{"compound": "CaAgTeF", "space_group": "P4/nmm", "method": "SOGGA11-X", "calculated VBM–CBM gap [eV]": 3.82}
{"compound": "AgAu2", "space_group": "Fddd", "system": "In_{Ag} defect, 1 in 8", "method": "HISS", "electronic DOS in a window of about ±0.4 eV centered on the Fermi energy [states/eV per atom]": 0.220}